According to r2SCAN meta-GGA, hexagonal Ga5Lu3Ni (P-62m) has a transport spin polarisation Pt (negative for minority spin) of 0.00 %.

According to r2SCAN meta-GGA, monoclinic Ba5I3Te3 (C2/m) has a transport spin polarisation Pt (negative for minority spin) of 0.00 %, a lowest intraband plasma frequency over all polarization directions of 1.55 eV, a plasma frequency maximized over polarization directions of 2.30 eV, an electron mean free path–resistivity product λρ_0 of 62.4 10⁻¹⁶ Ω m², a resistivity–mean free path product along the most favorable axis of 45.4 10⁻¹⁶ Ω m² and a worst-axis ρλ product of 91.1 10⁻¹⁶ Ω m².

According to r2SCAN+rVV10, Sc3Pt2 (P-3m1) has a transport spin polarisation Pt (negative for minority spin) of 0.00 %, a root-mean-square band velocity at EF of 4.98 10⁵ m/s, a lowest intraband plasma frequency over all polarization directions of 3.84 eV, an electron mean free path–resistivity product λρ_0 of 16.4 10⁻¹⁶ Ω m², a resistivity–mean free path product along the most favorable axis of 15.1 10⁻¹⁶ Ω m² and a worst-axis ρλ product of 17.1 10⁻¹⁶ Ω m².

According to r2SCAN meta-GGA, hexagonal CuGa3Ti5 (P6_3/mcm) has a transport spin polarisation Pt (negative for minority spin) of 0.00 %, a lowest intraband plasma frequency over all polarization directions of 1.51 eV, a plasma frequency maximized over polarization directions of 3.14 eV, an electron mean free path–resistivity product λρ_0 of 22.7 10⁻¹⁶ Ω m², a resistivity–mean free path product along the most favorable axis of 12.1 10⁻¹⁶ Ω m² and a worst-axis ρλ product of 40.8 10⁻¹⁶ Ω m².

At the r2SCAN meta-GGA level, monoclinic Au3Li6Tl (P2_1/m) shows a transport spin polarisation Pt (negative for minority spin) of 0.00 %, a lowest intraband plasma frequency over all polarization directions of 3.07 eV, a plasma frequency maximized over polarization directions of 4.33 eV, an electron mean free path–resistivity product λρ_0 of 22.0 10⁻¹⁶ Ω m², a resistivity–mean free path product along the most favorable axis of 16.1 10⁻¹⁶ Ω m² and a worst-axis ρλ product of 28.9 10⁻¹⁶ Ω m².

At the r2SCAN meta-GGA level, orthorhombic Ag2Ca6Mg (Immm) shows a transport spin polarisation Pt (negative for minority spin) of 0.00 %, a lowest intraband plasma frequency over all polarization directions of 2.44 eV, a plasma frequency maximized over polarization directions of 3.12 eV, an electron mean free path–resistivity product λρ_0 of 23.2 10⁻¹⁶ Ω m², a resistivity–mean free path product along the most favorable axis of 19.3 10⁻¹⁶ Ω m² and a worst-axis ρλ product of 27.3 10⁻¹⁶ Ω m².

At the r2SCAN+rVV10 level, cubic BaNbO3 shows a transport spin polarisation Pt (negative for minority spin) of 0.00 %, a root-mean-square band velocity at EF of 6.91 10⁵ m/s, a lowest intraband plasma frequency over all polarization directions of 4.73 eV, an electron mean free path–resistivity product λρ_0 of 15.1 10⁻¹⁶ Ω m², a resistivity–mean free path product along the most favorable axis of 15.1 10⁻¹⁶ Ω m² and a worst-axis ρλ product of 15.1 10⁻¹⁶ Ω m².

According to r2SCAN meta-GGA, orthorhombic CTiV2 (Cmcm) has a transport spin polarisation Pt (negative for minority spin) of 0.00 %, a lowest intraband plasma frequency over all polarization directions of 2.64 eV, a plasma frequency maximized over polarization directions of 3.59 eV, an electron mean free path–resistivity product λρ_0 of 13.1 10⁻¹⁶ Ω m², a resistivity–mean free path product along the most favorable axis of 10.3 10⁻¹⁶ Ω m² and a worst-axis ρλ product of 21.0 10⁻¹⁶ Ω m².

At the r2SCAN meta-GGA level, hexagonal CSiV2 (P6_3/mmc) shows a transport spin polarisation Pt (negative for minority spin) of 0.00 %, a lowest intraband plasma frequency over all polarization directions of 3.34 eV, a plasma frequency maximized over polarization directions of 3.56 eV, an electron mean free path–resistivity product λρ_0 of 15.8 10⁻¹⁶ Ω m², a resistivity–mean free path product along the most favorable axis of 15.2 10⁻¹⁶ Ω m² and a worst-axis ρλ product of 16.9 10⁻¹⁶ Ω m².

At the r2SCAN+rVV10 level, cubic Br6Cs2InMg (Fm-3m) shows a transport spin polarisation Pt (negative for minority spin) of 0.00 %, a root-mean-square band velocity at EF of 4.17 10⁵ m/s, a lowest intraband plasma frequency over all polarization directions of 1.78 eV, an electron mean free path–resistivity product λρ_0 of 66.5 10⁻¹⁶ Ω m², a resistivity–mean free path product along the most favorable axis of 66.5 10⁻¹⁶ Ω m² and a worst-axis ρλ product of 66.5 10⁻¹⁶ Ω m².

According to r2SCAN meta-GGA, cubic PtTi3 (Pm-3n) has a transport spin polarisation Pt (negative for minority spin) of 14 %, a lowest intraband plasma frequency over all polarization directions of 3.15 eV, a plasma frequency maximized over polarization directions of 3.15 eV, an electron mean free path–resistivity product λρ_0 of 15.3 10⁻¹⁶ Ω m², a resistivity–mean free path product along the most favorable axis of 15.3 10⁻¹⁶ Ω m² and a worst-axis ρλ product of 15.3 10⁻¹⁶ Ω m².

According to r2SCAN meta-GGA, trigonal Ba2O9Ta3 (P-3m1) has a transport spin polarisation Pt (negative for minority spin) of 0.00 %, a lowest intraband plasma frequency over all polarization directions of 3.36 eV, a plasma frequency maximized over polarization directions of 3.41 eV, an electron mean free path–resistivity product λρ_0 of 25.6 10⁻¹⁶ Ω m², a resistivity–mean free path product along the most favorable axis of 25.4 10⁻¹⁶ Ω m² and a worst-axis ρλ product of 26.1 10⁻¹⁶ Ω m².

According to r2SCAN meta-GGA, tetragonal CdIrSc2 (P4/mmm) has a transport spin polarisation Pt (negative for minority spin) of 0.00 %, a lowest intraband plasma frequency over all polarization directions of 3.56 eV, a plasma frequency maximized over polarization directions of 5.07 eV, an electron mean free path–resistivity product λρ_0 of 15.0 10⁻¹⁶ Ω m², a resistivity–mean free path product along the most favorable axis of 11.0 10⁻¹⁶ Ω m² and a worst-axis ρλ product of 21.7 10⁻¹⁶ Ω m².

At the r2SCAN meta-GGA level, Ti3GaC2 (P63/mmc) shows a transport spin polarisation Pt (negative for minority spin) of 0.00 %, a lowest intraband plasma frequency over all polarization directions of 1.85 eV, a plasma frequency maximized over polarization directions of 4.21 eV, an electron mean free path–resistivity product λρ_0 of 18.4 10⁻¹⁶ Ω m², a resistivity–mean free path product along the most favorable axis of 13.6 10⁻¹⁶ Ω m² and a worst-axis ρλ product of 62.5 10⁻¹⁶ Ω m².

At the r2SCAN meta-GGA level, cubic Pd3S4 (Fd-3m) shows a transport spin polarisation Pt (negative for minority spin) of 0.00 %, a lowest intraband plasma frequency over all polarization directions of 1.89 eV, a plasma frequency maximized over polarization directions of 1.89 eV, an electron mean free path–resistivity product λρ_0 of 43.7 10⁻¹⁶ Ω m², a resistivity–mean free path product along the most favorable axis of 43.7 10⁻¹⁶ Ω m² and a worst-axis ρλ product of 43.7 10⁻¹⁶ Ω m².

According to r2SCAN meta-GGA, monoclinic AuNiSb4 (P2_1/c) has a transport spin polarisation Pt (negative for minority spin) of 0.00 %, a lowest intraband plasma frequency over all polarization directions of 4.05 eV, a plasma frequency maximized over polarization directions of 4.27 eV, an electron mean free path–resistivity product λρ_0 of 16.9 10⁻¹⁶ Ω m², a resistivity–mean free path product along the most favorable axis of 15.8 10⁻¹⁶ Ω m² and a worst-axis ρλ product of 17.8 10⁻¹⁶ Ω m².

At the r2SCAN+rVV10 level, rhombohedral GeSbTe3 (R3m) shows a transport spin polarisation Pt (negative for minority spin) of 0.00 %, a root-mean-square band velocity at EF of 6.05 10⁵ m/s, a lowest intraband plasma frequency over all polarization directions of 3.18 eV, an electron mean free path–resistivity product λρ_0 of 20.5 10⁻¹⁶ Ω m², a resistivity–mean free path product along the most favorable axis of 17.9 10⁻¹⁶ Ω m² and a worst-axis ρλ product of 29.2 10⁻¹⁶ Ω m².

At the r2SCAN meta-GGA level, tetragonal GaHf2Sb3 (P-4m2) shows a transport spin polarisation Pt (negative for minority spin) of 0.00 %, a lowest intraband plasma frequency over all polarization directions of 2.15 eV, a plasma frequency maximized over polarization directions of 4.78 eV, an electron mean free path–resistivity product λρ_0 of 20.8 10⁻¹⁶ Ω m², a resistivity–mean free path product along the most favorable axis of 15.3 10⁻¹⁶ Ω m² and a worst-axis ρλ product of 74.9 10⁻¹⁶ Ω m².

According to r2SCAN meta-GGA, orthorhombic MoPt3 (Pmmn) has a transport spin polarisation Pt (negative for minority spin) of 0.00 %, a lowest intraband plasma frequency over all polarization directions of 2.04 eV, a plasma frequency maximized over polarization directions of 5.62 eV, an electron mean free path–resistivity product λρ_0 of 12.8 10⁻¹⁶ Ω m², a resistivity–mean free path product along the most favorable axis of 6.2 10⁻¹⁶ Ω m² and a worst-axis ρλ product of 46.6 10⁻¹⁶ Ω m².

According to r2SCAN meta-GGA, rhombohedral As2CaCu4 (R-3m) has a transport spin polarisation Pt (negative for minority spin) of 0.00 %, a lowest intraband plasma frequency over all polarization directions of 2.99 eV, a plasma frequency maximized over polarization directions of 3.27 eV, an electron mean free path–resistivity product λρ_0 of 30.1 10⁻¹⁶ Ω m², a resistivity–mean free path product along the most favorable axis of 28.4 10⁻¹⁶ Ω m² and a worst-axis ρλ product of 34.1 10⁻¹⁶ Ω m².

At the r2SCAN+rVV10 level, Nb3Mo2 (P-3m1) shows a transport spin polarisation Pt (negative for minority spin) of 0.00 %, a root-mean-square band velocity at EF of 4.87 10⁵ m/s, a lowest intraband plasma frequency over all polarization directions of 4.58 eV, an electron mean free path–resistivity product λρ_0 of 6.1 10⁻¹⁶ Ω m², a resistivity–mean free path product along the most favorable axis of 4.9 10⁻¹⁶ Ω m² and a worst-axis ρλ product of 11.8 10⁻¹⁶ Ω m².

At the r2SCAN meta-GGA level, tetragonal GeIn4S3 (I4/mmm) shows a transport spin polarisation Pt (negative for minority spin) of 0.00 %, a lowest intraband plasma frequency over all polarization directions of 3.83 eV, a plasma frequency maximized over polarization directions of 5.36 eV, an electron mean free path–resistivity product λρ_0 of 19.2 10⁻¹⁶ Ω m², a resistivity–mean free path product along the most favorable axis of 16.1 10⁻¹⁶ Ω m² and a worst-axis ρλ product of 31.4 10⁻¹⁶ Ω m².

At the r2SCAN meta-GGA level, orthorhombic GeInPd4 (Pmc2_1) shows a transport spin polarisation Pt (negative for minority spin) of 0.00 %, a lowest intraband plasma frequency over all polarization directions of 2.68 eV, a plasma frequency maximized over polarization directions of 4.36 eV, an electron mean free path–resistivity product λρ_0 of 24.1 10⁻¹⁶ Ω m², a resistivity–mean free path product along the most favorable axis of 17.0 10⁻¹⁶ Ω m² and a worst-axis ρλ product of 36.0 10⁻¹⁶ Ω m².

At the r2SCAN meta-GGA level, hexagonal InNi3Sn2 (P6/mmm) shows a transport spin polarisation Pt (negative for minority spin) of 0.00 %, a lowest intraband plasma frequency over all polarization directions of 3.07 eV, a plasma frequency maximized over polarization directions of 6.38 eV, an electron mean free path–resistivity product λρ_0 of 16.8 10⁻¹⁶ Ω m², a resistivity–mean free path product along the most favorable axis of 9.6 10⁻¹⁶ Ω m² and a worst-axis ρλ product of 26.7 10⁻¹⁶ Ω m².